Calculated properties

At the PBE0-D3(BJ) on a saddle from the learned potential OrbMol-v2 level, the gas-phase ligand exchange VOCl3 + Al(N(CH3)2)3 → VO(N(CH3)2)Cl2 + Al(N(CH3)2)2Cl (remark: not checked against measurements; DFT didn't confirm this saddle) shows a transition-state electronic energy relative to the separated reactants (singlet path, step 2 of 2) of -122.3 kJ/mol. According to PBE0-D3(BJ) on a saddle from the learned potential OrbMol-v2, the gas-phase oxidative addition Ir(C2H4)Cp + Cl2 → Ir(C2H4)CpCl2 (remark: not checked against measurements; DFT didn't confirm this saddle) has a transition-state electronic energy relative to the separated reactants (singlet path) of -143.0 kJ/mol.